Relaxed structures from a DFT study of these cases:
- a 2-atom Mn cluster on bare β-Mo2N(001)
- a single Mn adatom on bare β-Mo2N(001)
- a 3-atom Mn cluster on bare β-Mo2N(001)
- a 4-atom Mn cluster on bare β-Mo2N(001)
- a 5-atom Mn cluster on bare β-Mo2N(001)
- a 6-atom Mn cluster on bare β-Mo2N(001)

They can include metastable forms and reference structures, such as a clean host or a free molecule. Learned potentials proposed many of the starting structures, and made any amorphous part.

A slab (Mn4Mo64N32, net moment 0.9 μB), relaxed in r2SCAN+rVV10 with the first 48 atoms held:
100
Lattice="12.0144 0 0 0 12.0144 0 0 0 24.9" pbc="T T F"
Mo 3.004 0 2
Mo 9.011 0 2
Mo 0 3.004 2
Mo 6.007 3.004 2
Mo 3.004 6.007 2
Mo 9.011 6.007 2
Mo 0 9.011 2
Mo 6.007 9.011 2
N 4.505 1.502 2.11
N 10.513 1.502 2.11
N 1.502 4.505 2.11
N 7.509 4.505 2.11
N 4.505 7.509 2.11
N 10.513 7.509 2.11
N 1.502 10.513 2.11
N 7.509 10.513 2.11
Mo 0 0 2.221
Mo 6.007 0 2.221
Mo 3.004 3.004 2.221
Mo 9.011 3.004 2.221
Mo 0 6.007 2.221
Mo 6.007 6.007 2.221
Mo 3.004 9.011 2.221
Mo 9.011 9.011 2.221
Mo 1.502 1.502 3.975
Mo 7.509 1.502 3.975
Mo 4.505 4.505 3.975
Mo 10.513 4.505 3.975
Mo 1.502 7.509 3.975
Mo 7.509 7.509 3.975
Mo 4.505 10.513 3.975
Mo 10.513 10.513 3.975
N 3.004 0 4.085
N 9.011 0 4.085
N 0 3.004 4.085
N 6.007 3.004 4.085
N 3.004 6.007 4.085
N 9.011 6.007 4.085
N 0 9.011 4.085
N 6.007 9.011 4.085
Mo 4.505 1.502 4.196
Mo 10.513 1.502 4.196
Mo 1.502 4.505 4.196
Mo 7.509 4.505 4.196
Mo 4.505 7.509 4.196
Mo 10.513 7.509 4.196
Mo 1.502 10.513 4.196
Mo 7.509 10.513 4.196
Mo 9.033 2.979 5.977
Mo 5.982 6.029 5.976
N 1.514 1.5 6.072
N 7.51 1.502 6.073
N 4.506 4.507 6.073
N 10.51 4.503 6.076
N 1.487 7.508 6.071
N 7.506 7.507 6.076
Mo 2.986 9.027 6.145
N 4.504 10.525 6.072
N 10.512 10.498 6.072
Mo 0.017 11.996 6.145
Mo 6.021 0.021 6.198
Mo 3.025 3.017 6.199
Mo 11.992 5.997 6.199
Mo 9 8.989 6.2
Mo 5.944 2.941 6.297
Mo 0.014 3.011 6.288
Mo 2.989 5.998 6.288
Mo 9.077 6.073 6.297
Mo 0.021 9.032 6.312
Mo 6.014 9.024 6.288
Mo 2.984 11.995 6.31
Mo 9.002 11.999 6.288
Mo 4.532 1.528 8.041
Mo 10.521 1.498 7.984
N 9.049 2.965 7.996
Mo 1.501 4.503 7.971
Mo 7.509 4.506 7.955
N 5.969 6.045 7.995
Mo 4.501 7.518 7.984
Mo 10.484 7.481 8.042
Mo 1.503 10.514 7.983
Mo 7.508 10.512 7.971
Mo 7.418 1.433 8.118
Mo 1.456 1.506 8.053
Mo 4.437 4.414 8.118
Mo 10.583 4.598 8.12
Mo 1.55 7.502 8.052
Mo 7.602 7.579 8.12
Mo 4.509 10.466 8.053
Mo 10.506 10.56 8.052
N 2.929 2.964 8.381
N 0.075 6.047 8.382
N 2.982 9.032 8.352
N 9.051 9.086 8.382
N 5.968 11.939 8.38
N 0.021 11.993 8.352
Mn 6.21 3.205 9.84
Mn 8.81 5.806 9.839
Mn 9.037 2.975 10.018
Mn 5.979 6.031 10.017

A slab (Mn4Mo64N32, net moment 0.6 μB), relaxed in RPBE with the first 48 atoms held:
100
Lattice="12.0144 0 0 0 12.0144 0 0 0 24.9" pbc="T T F"
Mo 3.004 0 2
Mo 9.011 0 2
Mo 0 3.004 2
Mo 6.007 3.004 2
Mo 3.004 6.007 2
Mo 9.011 6.007 2
Mo 0 9.011 2
Mo 6.007 9.011 2
N 4.505 1.502 2.11
N 10.513 1.502 2.11
N 1.502 4.505 2.11
N 7.509 4.505 2.11
N 4.505 7.509 2.11
N 10.513 7.509 2.11
N 1.502 10.513 2.11
N 7.509 10.513 2.11
Mo 0 0 2.221
Mo 6.007 0 2.221
Mo 3.004 3.004 2.221
Mo 9.011 3.004 2.221
Mo 0 6.007 2.221
Mo 6.007 6.007 2.221
Mo 3.004 9.011 2.221
Mo 9.011 9.011 2.221
Mo 1.502 1.502 3.975
Mo 7.509 1.502 3.975
Mo 4.505 4.505 3.975
Mo 10.513 4.505 3.975
Mo 1.502 7.509 3.975
Mo 7.509 7.509 3.975
Mo 4.505 10.513 3.975
Mo 10.513 10.513 3.975
N 3.004 0 4.085
N 9.011 0 4.085
N 0 3.004 4.085
N 6.007 3.004 4.085
N 3.004 6.007 4.085
N 9.011 6.007 4.085
N 0 9.011 4.085
N 6.007 9.011 4.085
Mo 4.505 1.502 4.196
Mo 10.513 1.502 4.196
Mo 1.502 4.505 4.196
Mo 7.509 4.505 4.196
Mo 4.505 7.509 4.196
Mo 10.513 7.509 4.196
Mo 1.502 10.513 4.196
Mo 7.509 10.513 4.196
N 1.509 1.502 6.117
N 7.513 1.509 6.126
N 4.514 4.51 6.13
N 10.506 4.502 6.127
N 1.495 7.509 6.118
N 7.505 7.5 6.13
N 4.505 10.519 6.118
N 10.513 10.505 6.117
Mo 6.024 0.009 6.245
Mo 3.014 3.021 6.244
Mo 9.029 2.986 6.22
Mo 5.993 6.022 6.234
Mo 12.005 5.99 6.245
Mo 2.992 9.023 6.231
Mo 8.993 9.001 6.244
Mo 0.01 12.005 6.231
Mo 0.017 3.004 6.344
Mo 2.988 6.007 6.345
Mo 0.012 9.024 6.341
Mo 6.007 9.027 6.345
Mo 2.99 12.002 6.341
Mo 9.011 11.998 6.344
Mo 5.957 2.954 6.357
Mo 9.061 6.057 6.356
Mo 7.512 4.503 8.05
Mo 1.478 1.506 8.124
Mo 4.516 1.513 8.123
Mo 10.554 1.46 8.063
Mo 1.504 4.506 8.07
Mo 1.524 7.506 8.125
Mo 10.501 7.498 8.123
Mo 4.459 7.556 8.063
Mo 1.501 10.513 8.055
Mo 4.509 10.49 8.125
Mo 7.508 10.511 8.07
Mo 10.509 10.536 8.124
Mo 7.459 1.456 8.191
Mo 4.465 4.455 8.193
Mo 10.558 4.556 8.191
Mo 7.56 7.55 8.192
N 9.108 2.907 8.391
N 5.899 6.116 8.423
N 2.944 2.98 8.455
N 0.06 6.031 8.456
N 2.97 9.045 8.483
N 9.034 9.071 8.455
N 0.031 11.984 8.48
N 5.984 11.955 8.456
Mn 6 2.985 9.885
Mn 9.029 6.015 9.886
Mn 8.551 3.461 10.187
Mn 6.493 5.519 10.186

A slab (Mn4Mo64N32, net moment 8.9 μB), relaxed in r2SCAN+rVV10 with the first 48 atoms held:
100
Lattice="12.0144 0 0 0 12.0144 0 0 0 24.9" pbc="T T F"
Mo 3.004 0 2
Mo 9.011 0 2
Mo 0 3.004 2
Mo 6.007 3.004 2
Mo 3.004 6.007 2
Mo 9.011 6.007 2
Mo 0 9.011 2
Mo 6.007 9.011 2
N 4.505 1.502 2.11
N 10.513 1.502 2.11
N 1.502 4.505 2.11
N 7.509 4.505 2.11
N 4.505 7.509 2.11
N 10.513 7.509 2.11
N 1.502 10.513 2.11
N 7.509 10.513 2.11
Mo 0 0 2.221
Mo 6.007 0 2.221
Mo 3.004 3.004 2.221
Mo 9.011 3.004 2.221
Mo 0 6.007 2.221
Mo 6.007 6.007 2.221
Mo 3.004 9.011 2.221
Mo 9.011 9.011 2.221
Mo 1.502 1.502 3.975
Mo 7.509 1.502 3.975
Mo 4.505 4.505 3.975
Mo 10.513 4.505 3.975
Mo 1.502 7.509 3.975
Mo 7.509 7.509 3.975
Mo 4.505 10.513 3.975
Mo 10.513 10.513 3.975
N 3.004 0 4.085
N 9.011 0 4.085
N 0 3.004 4.085
N 6.007 3.004 4.085
N 3.004 6.007 4.085
N 9.011 6.007 4.085
N 0 9.011 4.085
N 6.007 9.011 4.085
Mo 4.505 1.502 4.196
Mo 10.513 1.502 4.196
Mo 1.502 4.505 4.196
Mo 7.509 4.505 4.196
Mo 4.505 7.509 4.196
Mo 10.513 7.509 4.196
Mo 1.502 10.513 4.196
Mo 7.509 10.513 4.196
Mo 3.019 2.988 5.969
Mo 11.998 6.023 5.968
N 1.5 1.507 6.074
N 7.52 1.502 6.074
N 4.5 4.502 6.078
N 10.517 4.504 6.074
N 1.498 7.503 6.077
N 7.498 7.507 6.072
N 4.503 10.502 6.072
N 10.513 10.523 6.073
Mo 0.013 0.022 6.196
Mo 9.033 3.017 6.197
Mo 5.988 5.992 6.194
Mo 2.989 8.992 6.193
Mo 9.003 9.02 6.157
Mo 6.016 12.007 6.158
Mo 11.952 2.941 6.3
Mo 6.021 3.016 6.289
Mo 8.995 5.998 6.287
Mo 3.064 6.067 6.3
Mo 0.013 9.024 6.289
Mo 6.029 9.032 6.303
Mo 2.995 11.998 6.288
Mo 8.993 11.997 6.308
Mo 4.513 1.491 7.975
Mo 10.537 1.526 8.04
N 3.043 2.962 7.987
Mo 1.5 4.505 7.976
Mo 7.507 4.506 7.973
N 11.974 6.045 7.987
Mo 4.493 7.496 8.033
Mo 10.503 7.515 7.976
Mo 1.503 10.511 7.972
Mo 7.509 10.512 7.968
Mo 1.422 1.424 8.114
Mo 7.46 1.507 8.054
Mo 10.434 4.426 8.114
Mo 4.572 4.586 8.125
Mo 7.554 7.506 8.052
Mo 1.583 7.578 8.124
Mo 10.518 10.464 8.054
Mo 4.503 10.558 8.052
N 8.934 2.965 8.378
N 6.085 6.043 8.375
N 8.989 9.031 8.36
N 3.04 9.089 8.374
N 11.976 11.937 8.378
N 6.029 11.992 8.361
Mn 0.157 3.161 9.826
Mn 2.894 5.902 9.82
Mn 2.989 3.036 9.999
Mn 0.028 5.993 10.003

A slab (Mn4Mo64N32, net moment 7.2 μB), relaxed in RPBE with the first 48 atoms held:
100
Lattice="12.0144 0 0 0 12.0144 0 0 0 24.9" pbc="T T F"
Mo 3.004 0 2
Mo 9.011 0 2
Mo 0 3.004 2
Mo 6.007 3.004 2
Mo 3.004 6.007 2
Mo 9.011 6.007 2
Mo 0 9.011 2
Mo 6.007 9.011 2
N 4.505 1.502 2.11
N 10.513 1.502 2.11
N 1.502 4.505 2.11
N 7.509 4.505 2.11
N 4.505 7.509 2.11
N 10.513 7.509 2.11
N 1.502 10.513 2.11
N 7.509 10.513 2.11
Mo 0 0 2.221
Mo 6.007 0 2.221
Mo 3.004 3.004 2.221
Mo 9.011 3.004 2.221
Mo 0 6.007 2.221
Mo 6.007 6.007 2.221
Mo 3.004 9.011 2.221
Mo 9.011 9.011 2.221
Mo 1.502 1.502 3.975
Mo 7.509 1.502 3.975
Mo 4.505 4.505 3.975
Mo 10.513 4.505 3.975
Mo 1.502 7.509 3.975
Mo 7.509 7.509 3.975
Mo 4.505 10.513 3.975
Mo 10.513 10.513 3.975
N 3.004 0 4.085
N 9.011 0 4.085
N 0 3.004 4.085
N 6.007 3.004 4.085
N 3.004 6.007 4.085
N 9.011 6.007 4.085
N 0 9.011 4.085
N 6.007 9.011 4.085
Mo 4.505 1.502 4.196
Mo 10.513 1.502 4.196
Mo 1.502 4.505 4.196
Mo 7.509 4.505 4.196
Mo 4.505 7.509 4.196
Mo 10.513 7.509 4.196
Mo 1.502 10.513 4.196
Mo 7.509 10.513 4.196
N 1.501 1.502 6.126
N 7.516 1.5 6.127
N 4.506 4.51 6.123
N 10.515 4.507 6.131
N 1.505 7.508 6.129
N 7.507 7.506 6.127
N 4.502 10.51 6.126
N 10.511 10.518 6.129
Mo 3.017 2.999 6.157
Mo 0 6.018 6.189
Mo 9.005 9.015 6.242
Mo 6.008 12.011 6.239
Mo 0.004 0.007 6.258
Mo 6.022 3.004 6.349
Mo 9.019 3.008 6.257
Mo 11.981 2.971 6.333
Mo 6.002 5.996 6.256
Mo 2.99 9.004 6.257
Mo 6.022 9.027 6.345
Mo 9.011 0.002 6.359
Mo 3.046 6.05 6.357
Mo 9.009 6.001 6.356
Mo 12.013 9.024 6.354
Mo 2.996 12.011 6.353
Mo 1.499 4.497 8.05
Mo 4.523 1.47 8.067
Mo 7.493 1.514 8.135
Mo 10.509 1.498 8.063
Mo 7.518 4.503 8.068
Mo 4.494 7.5 8.132
Mo 7.53 7.524 8.134
Mo 10.474 7.536 8.068
Mo 1.495 10.518 8.069
Mo 4.52 10.535 8.134
Mo 7.503 10.51 8.062
Mo 10.523 10.496 8.137
Mo 1.447 1.454 8.162
Mo 10.475 4.446 8.167
Mo 4.544 4.572 8.191
Mo 1.57 7.535 8.195
N 3.054 2.943 8.271
N 11.937 6.076 8.322
N 8.995 2.975 8.503
N 6.081 6.025 8.461
N 8.99 9.046 8.488
N 3.02 9.085 8.459
N 6.037 12.001 8.483
N 11.984 11.998 8.504
Mn 3.004 5.991 9.878
Mn 2.67 3.321 10.168
Mn 0.344 5.594 10.184
Mn 2.046 4.993 11.988

A slab (Mn5Mo64N32, net moment 11.9 μB), relaxed in PBEsol with the first 48 atoms held:
101
Lattice="12.0144 0 0 0 12.0144 0 0 0 24.9" pbc="T T F"
Mo 3.004 0 2
Mo 9.011 0 2
Mo 0 3.004 2
Mo 6.007 3.004 2
Mo 3.004 6.007 2
Mo 9.011 6.007 2
Mo 0 9.011 2
Mo 6.007 9.011 2
N 4.505 1.502 2.11
N 10.513 1.502 2.11
N 1.502 4.505 2.11
N 7.509 4.505 2.11
N 4.505 7.509 2.11
N 10.513 7.509 2.11
N 1.502 10.513 2.11
N 7.509 10.513 2.11
Mo 0 0 2.221
Mo 6.007 0 2.221
Mo 3.004 3.004 2.221
Mo 9.011 3.004 2.221
Mo 0 6.007 2.221
Mo 6.007 6.007 2.221
Mo 3.004 9.011 2.221
Mo 9.011 9.011 2.221
Mo 1.502 1.502 3.975
Mo 7.509 1.502 3.975
Mo 4.505 4.505 3.975
Mo 10.513 4.505 3.975
Mo 1.502 7.509 3.975
Mo 7.509 7.509 3.975
Mo 4.505 10.513 3.975
Mo 10.513 10.513 3.975
N 3.004 0 4.085
N 9.011 0 4.085
N 0 3.004 4.085
N 6.007 3.004 4.085
N 3.004 6.007 4.085
N 9.011 6.007 4.085
N 0 9.011 4.085
N 6.007 9.011 4.085
Mo 4.505 1.502 4.196
Mo 10.513 1.502 4.196
Mo 1.502 4.505 4.196
Mo 7.509 4.505 4.196
Mo 4.505 7.509 4.196
Mo 10.513 7.509 4.196
Mo 1.502 10.513 4.196
Mo 7.509 10.513 4.196
Mo 9.011 9.011 5.945
N 1.501 1.501 6.048
N 4.506 4.506 6.048
Mo 5.954 0.053 6.132
N 7.502 1.507 6.055
Mo 3.004 3.003 6.141
Mo 9.011 3.004 6.146
N 10.519 4.5 6.055
Mo 0.053 5.954 6.132
N 1.507 7.502 6.055
N 7.505 7.504 6.051
Mo 3.004 9.011 6.146
N 4.5 10.519 6.055
N 10.517 10.517 6.051
Mo 9.058 0.062 6.24
Mo 8.964 5.946 6.24
Mo 6.013 6.013 6.155
Mo 5.946 8.964 6.24
Mo 0.062 9.058 6.24
Mo 12.009 12.009 6.155
Mo 3.01 0.018 6.255
Mo 0.017 3.01 6.255
Mo 5.99 2.998 6.255
Mo 2.998 5.99 6.255
N 9.011 9.011 7.939
Mo 1.52 1.52 8.017
Mo 4.488 1.519 7.956
Mo 10.47 1.484 8.026
Mo 1.519 4.488 7.956
Mo 4.487 4.487 8.017
Mo 7.552 4.524 8.026
Mo 10.523 7.499 7.988
Mo 4.524 7.552 8.026
Mo 1.484 10.47 8.026
Mo 7.499 10.523 7.988
Mo 7.531 1.457 8.052
Mo 10.49 4.551 8.052
Mo 7.418 7.418 8.095
Mo 1.457 7.532 8.052
Mo 4.551 10.49 8.052
Mo 10.604 10.604 8.095
N 0.073 0.073 8.291
N 5.932 0.075 8.253
N 3.004 3.004 8.329
N 9.011 3.004 8.261
N 0.075 5.932 8.253
N 5.935 5.935 8.291
N 3.004 9.011 8.261
Mn 9.088 6.252 9.664
Mn 11.77 8.934 9.664
Mn 6.253 9.088 9.664
Mn 8.934 11.769 9.664
Mn 9.011 9.011 9.799

A slab (Mn5Mo64N32, net moment 5.6 μB), relaxed in PBEsol with the first 48 atoms held:
101
Lattice="12.0144 0 0 0 12.0144 0 0 0 24.9" pbc="T T F"
Mo 3.004 0 2
Mo 9.011 0 2
Mo 0 3.004 2
Mo 6.007 3.004 2
Mo 3.004 6.007 2
Mo 9.011 6.007 2
Mo 0 9.011 2
Mo 6.007 9.011 2
N 4.505 1.502 2.11
N 10.513 1.502 2.11
N 1.502 4.505 2.11
N 7.509 4.505 2.11
N 4.505 7.509 2.11
N 10.513 7.509 2.11
N 1.502 10.513 2.11
N 7.509 10.513 2.11
Mo 0 0 2.221
Mo 6.007 0 2.221
Mo 3.004 3.004 2.221
Mo 9.011 3.004 2.221
Mo 0 6.007 2.221
Mo 6.007 6.007 2.221
Mo 3.004 9.011 2.221
Mo 9.011 9.011 2.221
Mo 1.502 1.502 3.975
Mo 7.509 1.502 3.975
Mo 4.505 4.505 3.975
Mo 10.513 4.505 3.975
Mo 1.502 7.509 3.975
Mo 7.509 7.509 3.975
Mo 4.505 10.513 3.975
Mo 10.513 10.513 3.975
N 3.004 0 4.085
N 9.011 0 4.085
N 0 3.004 4.085
N 6.007 3.004 4.085
N 3.004 6.007 4.085
N 9.011 6.007 4.085
N 0 9.011 4.085
N 6.007 9.011 4.085
Mo 4.505 1.502 4.196
Mo 10.513 1.502 4.196
Mo 1.502 4.505 4.196
Mo 7.509 4.505 4.196
Mo 4.505 7.509 4.196
Mo 10.513 7.509 4.196
Mo 1.502 10.513 4.196
Mo 7.509 10.513 4.196
N 1.503 1.502 6.058
N 7.507 1.502 6.058
Mo 8.977 3.038 6.063
N 4.497 4.511 6.053
N 10.513 4.507 6.058
Mo 5.986 6.028 6.146
N 1.507 7.5 6.053
N 7.504 7.518 6.052
Mo 3.024 8.99 6.146
N 4.514 10.508 6.053
N 10.512 10.511 6.058
Mo 0.034 11.981 6.063
Mo 6.016 0.005 6.161
Mo 2.994 2.999 6.161
Mo 12.01 5.998 6.161
Mo 9.015 9.02 6.161
Mo 5.996 3.007 6.256
Mo 0.07 3.074 6.254
Mo 3.024 6.028 6.265
Mo 9.007 6.018 6.256
Mo 0.004 9 6.256
Mo 5.987 8.99 6.265
Mo 8.941 11.944 6.254
Mo 3.015 12.011 6.256
Mo 10.512 1.502 7.885
Mo 7.47 4.544 7.941
Mo 1.541 10.474 7.941
Mo 4.505 1.502 7.95
Mo 1.471 4.474 8.016
Mo 4.53 4.494 8.024
Mo 1.49 7.533 8.024
Mo 4.506 7.509 7.955
Mo 7.521 7.485 8.023
Mo 10.513 7.509 7.95
Mo 4.481 10.524 8.024
Mo 7.54 10.544 8.016
Mo 7.461 1.444 8.076
Mo 1.55 1.56 8.076
N 8.925 3.09 8.133
Mo 10.571 4.553 8.076
Mo 10.454 10.465 8.076
N 0.086 11.928 8.134
N 3.058 3.024 8.319
N 5.978 6.036 8.319
N 0.021 6.062 8.319
N 3.033 8.982 8.319
N 8.991 8.957 8.319
N 5.953 11.994 8.319
Mn 9.115 0.104 9.672
Mn 11.91 2.9 9.673
Mn 11.608 0.407 9.905
Mn 9.417 2.597 9.905
Mn 10.512 1.502 11.675

A slab (Mn5Mo64N32, net moment 12.3 μB), relaxed in PBEsol with the first 48 atoms held:
101
Lattice="12.0144 0 0 0 12.0144 0 0 0 24.9" pbc="T T F"
Mo 3.004 0 2
Mo 9.011 0 2
Mo 0 3.004 2
Mo 6.007 3.004 2
Mo 3.004 6.007 2
Mo 9.011 6.007 2
Mo 0 9.011 2
Mo 6.007 9.011 2
N 4.505 1.502 2.11
N 10.513 1.502 2.11
N 1.502 4.505 2.11
N 7.509 4.505 2.11
N 4.505 7.509 2.11
N 10.513 7.509 2.11
N 1.502 10.513 2.11
N 7.509 10.513 2.11
Mo 0 0 2.221
Mo 6.007 0 2.221
Mo 3.004 3.004 2.221
Mo 9.011 3.004 2.221
Mo 0 6.007 2.221
Mo 6.007 6.007 2.221
Mo 3.004 9.011 2.221
Mo 9.011 9.011 2.221
Mo 1.502 1.502 3.975
Mo 7.509 1.502 3.975
Mo 4.505 4.505 3.975
Mo 10.513 4.505 3.975
Mo 1.502 7.509 3.975
Mo 7.509 7.509 3.975
Mo 4.505 10.513 3.975
Mo 10.513 10.513 3.975
N 3.004 0 4.085
N 9.011 0 4.085
N 0 3.004 4.085
N 6.007 3.004 4.085
N 3.004 6.007 4.085
N 9.011 6.007 4.085
N 0 9.011 4.085
N 6.007 9.011 4.085
Mo 4.505 1.502 4.196
Mo 10.513 1.502 4.196
Mo 1.502 4.505 4.196
Mo 7.509 4.505 4.196
Mo 4.505 7.509 4.196
Mo 10.513 7.509 4.196
Mo 1.502 10.513 4.196
Mo 7.509 10.513 4.196
Mo 9.01 3.004 5.936
N 1.502 7.509 6.048
N 4.506 10.513 6.048
N 1.509 1.495 6.055
N 7.505 1.497 6.053
Mo 3.004 3.003 6.145
N 4.499 4.512 6.055
N 10.517 4.51 6.053
Mo 5.955 6.06 6.125
N 7.503 7.515 6.055
Mo 3.004 9.011 6.138
Mo 9.011 9.011 6.145
N 10.519 10.506 6.055
Mo 0.053 11.962 6.124
Mo 6.013 0.007 6.153
Mo 5.941 2.95 6.242
Mo 0.067 3.058 6.242
Mo 12.008 6.001 6.154
Mo 9.065 6.074 6.243
Mo 8.957 11.948 6.242
Mo 3.007 6.021 6.258
Mo 0.015 9.014 6.257
Mo 5.993 9.008 6.257
Mo 3.001 12 6.258
N 9.012 3.003 7.931
Mo 4.528 1.547 8.019
Mo 10.526 1.489 7.982
Mo 1.48 4.46 8.019
Mo 7.497 4.519 7.984
Mo 1.521 7.527 8.014
Mo 4.49 7.525 7.951
Mo 7.535 7.467 8.05
Mo 10.469 7.487 8.018
Mo 1.517 10.496 7.951
Mo 4.487 10.494 8.014
Mo 7.555 10.535 8.018
Mo 10.487 10.555 8.05
Mo 7.418 1.41 8.096
Mo 1.459 1.528 8.05
Mo 4.548 4.479 8.05
Mo 10.605 4.596 8.095
N 5.932 6.083 8.246
N 0.076 11.938 8.246
N 3.004 3.003 8.264
N 0.072 6.079 8.294
N 3.004 9.011 8.33
N 9.011 9.011 8.264
N 5.935 11.942 8.292
Mn 9.107 0.266 9.676
Mn 11.747 2.907 9.679
Mn 6.274 3.099 9.677
Mn 8.916 5.742 9.677
Mn 9.01 3.003 9.781

A slab (Mn5Mo64N32, net moment 12.2 μB), relaxed in PBEsol with the first 48 atoms held:
101
Lattice="12.0144 0 0 0 12.0144 0 0 0 24.9" pbc="T T F"
Mo 3.004 0 2
Mo 9.011 0 2
Mo 0 3.004 2
Mo 6.007 3.004 2
Mo 3.004 6.007 2
Mo 9.011 6.007 2
Mo 0 9.011 2
Mo 6.007 9.011 2
N 4.505 1.502 2.11
N 10.513 1.502 2.11
N 1.502 4.505 2.11
N 7.509 4.505 2.11
N 4.505 7.509 2.11
N 10.513 7.509 2.11
N 1.502 10.513 2.11
N 7.509 10.513 2.11
Mo 0 0 2.221
Mo 6.007 0 2.221
Mo 3.004 3.004 2.221
Mo 9.011 3.004 2.221
Mo 0 6.007 2.221
Mo 6.007 6.007 2.221
Mo 3.004 9.011 2.221
Mo 9.011 9.011 2.221
Mo 1.502 1.502 3.975
Mo 7.509 1.502 3.975
Mo 4.505 4.505 3.975
Mo 10.513 4.505 3.975
Mo 1.502 7.509 3.975
Mo 7.509 7.509 3.975
Mo 4.505 10.513 3.975
Mo 10.513 10.513 3.975
N 3.004 0 4.085
N 9.011 0 4.085
N 0 3.004 4.085
N 6.007 3.004 4.085
N 3.004 6.007 4.085
N 9.011 6.007 4.085
N 0 9.011 4.085
N 6.007 9.011 4.085
Mo 4.505 1.502 4.196
Mo 10.513 1.502 4.196
Mo 1.502 4.505 4.196
Mo 7.509 4.505 4.196
Mo 4.505 7.509 4.196
Mo 10.513 7.509 4.196
Mo 1.502 10.513 4.196
Mo 7.509 10.513 4.196
Mo 9.011 9.011 5.939
N 1.502 1.502 6.048
N 4.506 4.506 6.048
Mo 5.956 0.052 6.127
N 7.502 1.508 6.055
Mo 3.004 3.003 6.138
Mo 9.011 3.004 6.142
N 10.52 4.499 6.055
Mo 0.052 5.956 6.127
N 1.508 7.502 6.055
N 7.505 7.505 6.052
Mo 3.004 9.011 6.143
N 4.499 10.52 6.055
N 10.517 10.517 6.052
Mo 9.061 0.064 6.242
Mo 8.961 5.944 6.242
Mo 6.015 6.014 6.153
Mo 5.944 8.96 6.242
Mo 0.064 9.061 6.242
Mo 12.007 12.007 6.153
Mo 3.007 0.015 6.257
Mo 0.015 3.007 6.257
Mo 5.992 3 6.257
Mo 3 5.992 6.257
N 9.011 9.011 7.933
Mo 1.52 1.52 8.012
Mo 4.489 1.518 7.95
Mo 7.532 1.458 8.05
Mo 10.468 1.482 8.018
Mo 1.518 4.489 7.95
Mo 4.487 4.487 8.012
Mo 7.554 4.526 8.018
Mo 10.49 4.55 8.05
Mo 1.458 7.532 8.05
Mo 10.523 7.499 7.985
Mo 4.526 7.554 8.018
Mo 1.482 10.468 8.019
Mo 4.55 10.49 8.05
Mo 7.499 10.523 7.985
Mo 7.418 7.418 8.093
Mo 10.604 10.604 8.093
N 5.932 0.075 8.249
N 0.075 5.932 8.249
N 0.072 0.072 8.292
N 3.004 3.004 8.332
N 9.011 3.004 8.259
N 5.935 5.935 8.292
N 3.004 9.011 8.259
Mn 9.092 6.257 9.666
Mn 11.764 8.929 9.666
Mn 6.258 9.093 9.666
Mn 8.929 11.764 9.666
Mn 9.011 9.011 9.786

A slab (Mn5Mo64N32, net moment 10.8 μB), relaxed in PBEsol with the first 48 atoms held:
101
Lattice="12.0144 0 0 0 12.0144 0 0 0 24.9" pbc="T T F"
Mo 3.004 0 2
Mo 9.011 0 2
Mo 0 3.004 2
Mo 6.007 3.004 2
Mo 3.004 6.007 2
Mo 9.011 6.007 2
Mo 0 9.011 2
Mo 6.007 9.011 2
N 4.505 1.502 2.11
N 10.513 1.502 2.11
N 1.502 4.505 2.11
N 7.509 4.505 2.11
N 4.505 7.509 2.11
N 10.513 7.509 2.11
N 1.502 10.513 2.11
N 7.509 10.513 2.11
Mo 0 0 2.221
Mo 6.007 0 2.221
Mo 3.004 3.004 2.221
Mo 9.011 3.004 2.221
Mo 0 6.007 2.221
Mo 6.007 6.007 2.221
Mo 3.004 9.011 2.221
Mo 9.011 9.011 2.221
Mo 1.502 1.502 3.975
Mo 7.509 1.502 3.975
Mo 4.505 4.505 3.975
Mo 10.513 4.505 3.975
Mo 1.502 7.509 3.975
Mo 7.509 7.509 3.975
Mo 4.505 10.513 3.975
Mo 10.513 10.513 3.975
N 3.004 0 4.085
N 9.011 0 4.085
N 0 3.004 4.085
N 6.007 3.004 4.085
N 3.004 6.007 4.085
N 9.011 6.007 4.085
N 0 9.011 4.085
N 6.007 9.011 4.085
Mo 4.505 1.502 4.196
Mo 10.513 1.502 4.196
Mo 1.502 4.505 4.196
Mo 7.509 4.505 4.196
Mo 4.505 7.509 4.196
Mo 10.513 7.509 4.196
Mo 1.502 10.513 4.196
Mo 7.509 10.513 4.196
Mo 3.025 2.982 5.984
Mo 11.99 6.032 5.971
N 1.498 1.501 6.066
N 7.516 1.497 6.054
N 4.506 4.51 6.066
N 10.511 4.501 6.066
N 1.506 7.51 6.065
N 7.503 7.513 6.053
Mo 8.997 9.024 6.137
N 4.51 10.506 6.054
N 10.509 10.519 6.053
Mo 6.023 11.999 6.139
Mo 0.004 0.011 6.171
Mo 9.022 3.007 6.171
Mo 5.996 6.003 6.171
Mo 3 9 6.171
Mo 11.944 2.934 6.252
Mo 6.021 3.006 6.256
Mo 8.996 6.002 6.256
Mo 3.073 6.076 6.253
Mo 0.005 9.026 6.256
Mo 6.022 9.025 6.27
Mo 3 12.001 6.257
Mo 8.997 11.999 6.27
Mo 4.534 1.474 7.94
Mo 10.491 7.531 7.94
Mo 7.511 10.511 7.949
Mo 7.48 1.505 8.022
Mo 10.534 1.522 8.014
N 3.071 2.936 8.009
Mo 1.497 4.509 7.966
Mo 7.508 4.504 7.951
N 11.959 6.064 7.993
Mo 4.486 7.488 8.014
Mo 7.54 7.504 8.021
Mo 1.503 10.515 7.951
Mo 4.503 10.542 8.022
Mo 10.518 10.482 8.021
Mo 1.431 1.46 8.091
Mo 10.465 4.435 8.091
Mo 4.549 4.576 8.09
Mo 1.572 7.558 8.09
N 8.947 2.979 8.329
N 6.071 6.03 8.328
N 8.989 9.033 8.316
N 3.029 9.075 8.329
N 6.035 11.986 8.318
N 11.991 11.952 8.328
Mn 2.842 5.853 9.638
Mn 0.152 3.163 9.651
Mn 2.84 3.166 9.881
Mn 0.14 5.864 9.88
Mn 1.504 4.525 11.228
